Simulation summary

HfZrO4 (space group Pc), Sc on Hf's site next to Y on Hf's site, polar orthorhombic phase, Hf and Zr in alternate (001) planes, charge 0, atom: O with 2 Zr at 2.07 to 2.20 Å, 1 Sc at 2.09 Å and 1 Y at 2.30 Å, 2.1 Å from the defect | HSE06 ΔSCF on r²SCAN geometries (remark: such values missed their lab check) | core-level O 1s binding-energy shift (relative to the same site in the perfect crystal) -0.48 eV | core-level O 1s binding-energy shift (relative to the mean over O's sites in the perfect crystal) -0.23 eV
α-quartz SiO2, potassium–boron complex (K_i–B_Si), charge 0, atom: O with 1 B at 1.50 Å, 1 Si at 1.60 Å and 1 K at 2.47 Å, 1.5 Å from the defect | HSE06 ΔSCF on r²SCAN geometries (remark: such values missed their lab check) | core-level O 1s binding-energy shift (relative to the perfect crystal) -1.08 eV
clean h-La2O3(0001) surface, surface O atom (bonded to 3 La, and to C of the adsorbate; 0.4 Å above the adsorbate-free surface's top heavy atom) beside intact adsorbed acetylacetone (enol), at a coverage of 0.83/nm² | PBEsol ΔSCF on r²SCAN+rVV10 geometries (remark: its lab check passed, but had no case like this; the substrate's O line converged slowly; at best metastable, as a reacted form is lower; a little less sure, as it converged slowly) | core-level O 1s binding-energy shift (relative to the substrate's own line) 1.91 eV
Hf0.5Zr0.5O2 on SiO2 (both amorphous), O atom (bonded to 2 Zr at 2.04 to 2.12 Å and 1 Hf at 2.21 Å; 3.5 Å from the defect's centre; 1.3 Å into the amorphous Hf0.5Zr0.5O2 from the interface) at an O vacancy (charge +2; 2.7 Å into the amorphous Hf0.5Zr0.5O2 from the interface) in a stack | HSE06 ΔSCF (remark: atoms' shifts narrowly missed their lab check; one small model of the interface; includes a wider rearrangement of the stack; atoms move off their sites) | core-level O 1s binding-energy shift (relative to the mean line inside the amorphous Hf0.5Zr0.5O2 without the defect) 0.83 eV
HfO2 on SiO2 (both amorphous), O atom (bonded to 3 Hf at 2.05 to 2.11 Å; 2.5 Å from the defect's centre; 2.1 Å into the amorphous HfO2 from the interface) at an O vacancy with added H (charge -1; 1.6 Å into the amorphous HfO2 from the interface) in a stack | PBEsol ΔSCF on HSE06 geometries (remark: atoms' shifts narrowly missed their lab check; one small model of the interface; includes a wider rearrangement of the stack; atoms move off their sites) | core-level O 1s binding-energy shift (relative to the mean line inside the amorphous HfO2 without the defect) -0.33 eV | initial-state part of the O 1s shift (relative to the mean line inside the amorphous HfO2 without the defect) -0.38 eV | final-state (screening) part of the O 1s shift (relative to the mean line inside the amorphous HfO2 without the defect) 0.05 eV
ZrO2 on Al2O3 (both amorphous), O atom (bonded to 3 Zr at 2.11 to 2.23 Å; 4.4 Å from the defect's centre; 3.6 Å into the amorphous ZrO2 from the other interface) at an O vacancy (charge 0; 4.1 Å into the amorphous ZrO2 from the interface) in a stack | PBEsol ΔSCF on HSE06 geometries (remark: atoms' shifts narrowly missed their lab check; one small model of the interface; includes a wider rearrangement of the stack) | core-level O 1s binding-energy shift (relative to the same atom without the defect) 0.08 eV | initial-state part of the O 1s shift (relative to the same atom without the defect) 0.16 eV | final-state (screening) part of the O 1s shift (relative to the same atom without the defect) -0.08 eV
SiO2-capped Si0.75Ge0.25(001) pseudomorphically strained to silicon, O atom (bonded to 2 Si at 1.59 to 1.70 Å with an angle of 161°; 2.4 Å from the defect's centre; 0.4 Å into the Si0.75Ge0.25 from the interface) at a Ge vacancy (charge 0; 2.1 Å into the Si0.75Ge0.25 from the interface) in a stack | HSE06 ΔSCF (remark: atoms' shifts narrowly missed their lab check; one small model of the interface; the alloy is an ordered stand-in; includes this model's interface dipole) | core-level O 1s binding-energy shift (relative to the mean line inside the amorphous SiO2 without the defect) -1.79 eV
SiO2/Si(110) interface, O atom (bonded to 2 Si at 1.61 to 1.65 Å with an angle of 153°; 3.2 Å from the defect's centre; 0.4 Å into the amorphous SiO2 from the interface) at interstitial O (charge 0; 0.3 Å into the Si from the interface) in a stack | HSE06 ΔSCF (remark: atoms' shifts narrowly missed their lab check; one small model of the interface) | core-level O 1s binding-energy shift (relative to the same atom without the defect) -0.02 eV
a-InGaZnO (In:Ga:Zn = 1:4:1), O atom (neighbours Ga at 1.82 Å (which has 4 O), In at 2.11 Å (5 O), In at 2.35 Å (5 O); 2.78 Å from the defect) at interstitial H (charge -1; as H on metal; nearest metals Ga at 1.6 Å, Ga at 2.1 Å, In at 3.1 Å, Ga at 3.3 Å and Ga at 3.4 Å) | HSE06 ΔSCF on r²SCAN geometries (remark: not checked against measurements; a learned potential made the glass; usually not the lowest form at this charge; includes a lasting rearrangement of the glass; without the cell's charged background, about 0.2 eV higher per unit of positive charge) | core-level O 1s binding-energy shift (relative to its element's mean in the defect-free film) -0.53 eV
amorphous layers of HfO2 and SiO2 between TiN(001) contacts with 1.7 × 10¹⁴ cm⁻² of additional oxygen, O atom (bonded to 3 Hf at 2.07 to 2.45 Å and 1 Ti at 2.10 Å; 3.3 Å from the defect's centre; 2.0 Å into the amorphous HfO2 from the electrode's outer plane) at interstitial H (4.0 Å into the amorphous HfO2 from the electrode's outer plane) in a stack | PBEsol ΔSCF on r²SCAN geometries (remark: atoms' shifts narrowly missed their lab check; one small model of the interface; the stack has a lower, rebuilt form; includes a wider rearrangement of the stack) | core-level O 1s binding-energy shift (relative to the same atom without the defect) -0.32 eV | initial-state part of the O 1s shift (relative to the same atom without the defect) -0.28 eV | final-state (screening) part of the O 1s shift (relative to the same atom without the defect) -0.04 eV
W(110) with one threefold-site O atom per two top-layer W atoms (2×1 periodicity), O atom (in CH2O; bonded to H and C; donating an H bond to O) of reacted HCOOH (split into CH2O (on W) and O (on W)), at a coverage of 0.88/nm² | r²SCAN ΔSCF on r²SCAN+rVV10 geometries (remark: not checked against measurements; other products may be lower) | core-level O 1s binding-energy shift (relative to O bonded to H and C in gaseous HCOOH, after adding the adsorbate-free surface's work function) -3.56 eV | initial-state part of the O 1s shift (relative to O bonded to H and C in gaseous HCOOH, after adding the adsorbate-free surface's work function) 0.09 eV | final-state (screening) part of the O 1s shift (relative to O bonded to H and C in gaseous HCOOH, after adding the adsorbate-free surface's work function) -3.65 eV
(001) silicon with ZrO2 over an interlayer of SiO2, O atom (bonded to 2 Si at 1.62 to 1.69 Å with an angle of 140°; 3.4 Å from the defect's centre; 1.0 Å into the amorphous SiO2 from the Si/SiO2 interface at the channel's upper face) at a Si dangling bond (backed by three Si) (charge -1; 0.2 Å into the Si from the Si/SiO2 interface at the channel's upper face) in a stack | HSE06 ΔSCF (remark: atoms' shifts narrowly missed their lab check; one small model of the interface) | core-level O 1s binding-energy shift (relative to the same atom without the defect) -0.54 eV
glassy Ga2O3, O atom (of a hydroxyl; neighbours Ga at 1.89 Å (which has 5 O), Ga at 1.99 Å (4 O); H at 0.987 Å; 0.99 Å from the defect) at interstitial H (charge -1; as a hydroxyl; nearest metals Ga at 2.4 Å, Ga at 2.5 Å, Ga at 2.7 Å, Ga at 2.7 Å and Ga at 2.8 Å) | HSE06 ΔSCF on r²SCAN geometries (remark: a learned potential made the glass; metals trap two of the electrons; without the cell's charged background, about 0.2 eV higher per unit of positive charge) | core-level O 1s binding-energy shift (relative to its element's mean in the defect-free film) 0.51 eV
hydroxyl-covered anatase TiO2(001) with a terminal OH density of 4.7 × 10¹⁴ cm⁻², O atom (in C3H9O3Ti; bonded to C and Ti; one of 2 alike) of the adsorbed product of the step O-H* + Ti(OMe)4 → O-Ti(OMe)3* + MeOH, at a coverage of 0.78/nm² | HSE06 ΔSCF on r²SCAN+rVV10 geometries (remark: not checked against measurements; the real surface's full reconstruction is left out; the product may have lower forms) | core-level O 1s binding-energy shift (relative to O bonded to C and Ti in gaseous Ti(OMe)4) 0.14 eV
amorphous Ga-Zn oxide (Ga:Zn = 2:1), O atom (of a hydroxyl; neighbours Zn at 1.89 Å (which has 4 O), Zn at 1.89 Å (4 O); H at 0.992 Å; 0.99 Å from the defect) at interstitial H (charge +1; as a hydroxyl; nearest metals Zn at 2.3 Å, Ga at 2.4 Å, Zn at 2.5 Å, Ga at 2.7 Å and Ga at 3.2 Å) | r²SCAN ΔSCF (remark: a learned potential made the glass; includes a lasting rearrangement of the glass; without the cell's charged background, about 0.2 eV higher per unit of positive charge) | core-level O 1s binding-energy shift (relative to its element's mean in the defect-free film) 0.71 eV
amorphous SiO2 layer between (001)-oriented TiN electrodes with an additional 1.7 oxygen atoms per square nanometre, O atom (bonded to 2 Si at 1.64 to 1.75 Å and 1 Ti at 2.18 Å; 3.3 Å from the defect's centre; 2.1 Å into the amorphous SiO2 from the electrode's outer plane) at F on O's site (2.0 Å into the amorphous SiO2 from the electrode's outer plane) in a stack | LAK ΔSCF on r²SCAN geometries (remark: atoms' shifts narrowly missed their lab check; one small model of the interface) | core-level O 1s binding-energy shift (relative to the same atom without the defect) -0.84 eV